First-principles data

| crystal | space group | functional | result |
|---|---|---|---|
| Pd7Pt2 | P-31m | HSE06 | computed electronic band gap 0.00 eV |
| La12Ni5Sn | Immm, #71 | r2SCAN | electron occupation of the 5d subshell per lanthanum atom 2.3; occupied La 5d band center relative to the Fermi level -1.53 eV; electron occupation of the 4f subshell per lanthanum atom 0.2; occupied La 4f band center relative to the Fermi level -1.40 eV; electron occupation of the 3d subshell per nickel atom 8.8; occupied Ni 3d band center relative to the Fermi level -2.16 eV |
| C13H12Cl2N4OS | P-1, #2 | r2SCAN+rVV10 | mean atomic volume 10.4 Å³ per atom |
| Ca4Ag3Ga | P4/mmm, #123 | r2SCAN | ε2 at 0.5 eV excluding the intraband (Drude) term 60; ε2 at 0.75 eV excluding the intraband (Drude) term 30; ε2 at 1 eV excluding the intraband (Drude) term 14; ε2 at 1.25 eV excluding the intraband (Drude) term 7.7; ε2 at 1.5 eV excluding the intraband (Drude) term 8.0; ε2 at 2 eV excluding the intraband (Drude) term 6.6 |
| TiCo4Cu | F-43m, #216 | r2SCAN | on-site magnetic moment m_Ti -0.81 μ_B; on-site magnetic moment m_Co 1.77 μ_B |
| Rh4Ga21 | Cmce, #64 | r2SCAN | partial DOS of Rh 4d states at EF per eV and Rh atom 0.19; partial DOS of Ga 4s states at EF per eV and Ga atom 0.059; partial DOS of Ga 4p states at EF per eV and Ga atom 0.17 |
| La2MgHf | P4/mmm, #123 | r2SCAN | NN La–Hf separation 3.43 angstrom; first-neighbor distance r(Mg–Mg) 3.44 angstrom |
| Rh14IrPt | Amm2, #38 | r2SCAN | mean atomic volume 13.9 Å³ per atom |
| PbCdMn2F8 | Cmmm, #65 | r2SCAN+U | formation energy from the elements -2.69 eV atom⁻¹ |
| K4Pu2Br9 | P-3c1, #165 | r2SCAN+U | on-site magnetic moment m_Pu 5.19 μ_B |
| Rb2NaCrF6 | Fm-3m | r2SCAN+U | electron occupation of the 4p subshell per rubidium atom 6.0; rubidium 4p band centre (filled states only, valence band top at zero) -8.67 eV; electron occupation of the 3d subshell per chromium atom 3.9; chromium 3d band centre (filled states only, valence band top at zero) -1.99 eV; electron occupation of the 2p subshell per fluorine atom 5.7; fluorine 2p band centre (filled states only, valence band top at zero) -3.32 eV |
| V6NiRu | Pm-3, #200 | r2SCAN | first-neighbor distance r(V–V) 2.33 angstrom; NN V–Ni separation 2.62 angstrom; NN V–Ru separation 2.63 angstrom |
| CaCuMgF6 | P-31c, #163 | r2SCAN | saturation magnetisation μ_0M_s 0.10 T |
| Ca2La3Sn3 | P63/mcm, #193 | r2SCAN | NN La–Sn separation 3.22 angstrom; NN Ca–Sn separation 3.42 angstrom |
| C12H24B2F8Na5NdO21 | R32, #155 | r2SCAN+rVV10 | ⟨q_Bader⟩(F) -0.87 e |
| NaSnN | P63mc, #186 | r2SCAN+rVV10 shifted to the HSE06 gap | ordinary-ray index of refraction at a wavelength of 589 nm 3.17; refractive index along the c axis at 589 nm 2.76 |